r2SCAN+D3(BJ) run on BiSb3Se2Te4 [Pm, monoclinic], freestanding sheet, thickness 1 layer (remark: doubtful) finished: ionization potential = 5.1 eV
PET-OMAD-S (machine-learned potential) run on InGa2Al3As4P2 [P1] finished: longitudinal wave speed c_L in a polycrystal = 5.220 km s⁻¹, shear sound speed (polycrystalline) = 2.893 km s⁻¹, Debye temperature from elastic constants = 338.5 K
LDA run on berndtite (S2Sn) [P-3m1, trigonal] (remark: doubtful: it includes the strain energy of another functional's geometry) finished: E_f = -0.5 eV atom⁻¹; vs experiment: formation enthalpy = -40 kcal/mol (berndtite)
LDA run on HfSSe [P3m1, trigonal], freestanding sheet, 3 ML (remark: doubtful) finished: electron affinity = 5.3 eV
HSE06@PBE run on InGaPAs [R3m] finished: theoretical bandgap = 0.7 eV
r2SCAN run on Mo3S4Se4W [P3m1, trigonal] finished: theoretical largest eigenvalue gap in the neighborhood of the Fermi level = 0.606 eV, theoretical HOMO-LUMO energy gap ΔE_HL = 0.606 eV
PBEsol run on LiGaMo2O8 [P-1], neutral O vacancy (site 6 of 8), 24-atom cell, from the pure elements finished: formation energy E_f = 4.7 eV
PBEsol+D3(BJ) run on In3PAsSb [Imm2], (010) surface, 8.7 Å film finished: electron affinity = 3.9 eV
PBEsol run on Ge3Mn2NiPd3 [Amm2, orthorhombic] finished: N(E) within ~0.4 eV of E_F = 0.535 states/eV per atom, spin polarization P close to the Fermi level = -48.26 %, maximum local spin moment = 3.389 μ_B
PBEsol run on Pb5SSe2Te2 (11-20) surface [R3m, rhombohedral], film 4.4 angstroms in thickness finished: average nearest-neighbor distance ⟨d_NN⟩ = 2.820 Å, distance between the top and bottom atomic planes of the slab = 2.425 Å, minimum nearest-neighbour distance = 2.697 Å
PBEsol run on zinc-blende CdS [F-43m] finished: longitudinal wave speed c_L in a polycrystal = 4.192 km s⁻¹, shear sound speed (polycrystalline) = 1.894 km s⁻¹, Debye temperature from elastic constants = 218.0 K; vs experiment: CdS (P63mc): longitudinal speed of sound = 4.5 km/s (300 K); CdS (hexagonal, point group 6mm, P63mc): transverse speed of sound = 1800 m/s, or 1.8 km/s (single crystal, shear mode); CdS (wurtzite, P63mc): Debye temperature = 219 K (0 K)
PBEsol0 run on Cl2Cu2P2W, neutral phosphorus-site vacancy in a sheet, 28-atom host supercell (remark: doubtful) finished: electron affinity = 3.5 eV
MACE-MPA-0 (machine-learned potential) run on CoCr (110) surface [P4/mmm, tetragonal], film 5.2 angstroms in thickness finished: surface energy σ = 2.7 J/m^2
rev-vdW-DF2 run on FeCl2 [R-3m], sheet, 3 layers finished: N(E) within ~0.2 eV of E_F = 0.802 states/eV per atom, spin polarization P close to the Fermi level = -100 %, maximum local spin moment = 3.498 μ_B
vdW-DF-C09 run on MoTaTe4 [P-6m2, hexagonal] (remark: doubtful: the average over energy may be far from the value at the Fermi level itself, and can even change the other way) finished: N(E) within ~0.4 eV of E_F = 0.436 states/eV per atom
PBEsol run on GeN2OSi [P21, monoclinic] finished: minimum nearest-neighbour distance = 1.633 Å
PET-MAD-S 1.6 (machine-learned potential) run on YSc2InN4 [I-4m2], (100) surface, 6.9 Å film finished: surface energy σ = 1.2 J/m^2
r2SCAN run on O4TiZr (110) surface [C2/m, monoclinic], film 11.0 angstroms in thickness finished: ionization potential = 7.3 eV
PET-OMat-S (machine-learned potential) run on Hf3S5Te, neutral S vacancy (site 4 of 5) in a sheet, 27-atom cell, from the pure elements finished: formation energy E_f = 3.5 eV
SevenNet-l3i5+D3(BJ) (machine-learned potential) run on AlO3Sc [R32, rhombohedral], indium-on-aluminum substitution, 1/8 substitution finished: substitutional energy = 3.8 eV
rev-vdW-DF2 run on Cr2SbBr2I [Pmm2], sheet, 1 layer (remark: doubtful) finished: electron work function = 5.4 eV
HSE06@PBE run on Ga5As4Sb [Cm], (010) surface, 4.1 Å film finished: ionization potential = 5.5 eV
r2SCAN run on Li5CuNb2S8 [P1], close pair finished: E(pair) − E(isolated defects) = 0.008 eV
SevenNet-0+D3(BJ) (machine-learned potential) run on SrPbHfTiO6 [Pmmm] finished: volume per atom = 13 Å3/atom
PET-MAD-S 1.6 (machine-learned potential) run on ZrTaNb2N4 [P3m1] (remark: without LO-TO splitting) finished: highest Γ-point phonon frequency = 679 cm⁻¹
HSE06@PBE run on beta-N4Si3 (0001) surface, film 7.3 angstroms in thickness finished: ionization potential = 6.7 eV
PBE run on AsO8PSc2 [I-4m2, tetragonal], neutral oxygen-site vacancy (next to 1 P), 48-atom host supercell finished: average displacement of first-nearest-neighbor atoms away from the defect site = -0.136 Å, displacement d_max of the most displaced host atom = 0.139 Å
PBEsol run on In4Se3S [Pm] finished: longitudinal wave speed c_L in a polycrystal = 3.097 km s⁻¹, shear sound speed (polycrystalline) = 1.789 km s⁻¹, Debye temperature from elastic constants = 202.3 K
r2SCANh run on zincblende GeSi (110) surface, 5.9-Å-thick slab passivated with hydrogen finished: ionization potential = 5.2 eV
r2SCAN run on As3La2PPd4 [Amm2, orthorhombic] finished: P–neighbour distance averaged over the 5 closest atoms = 2.419 Å
LDA run on Ge2PbSi [P3m1, trigonal] finished: N(E) within ~0.2 eV of E_F = 0.164 states/eV per atom
LDA run on PtTe2 [P-3m1, trigonal] finished: N(E) within ~0.4 eV of E_F = 0.385 states/eV per atom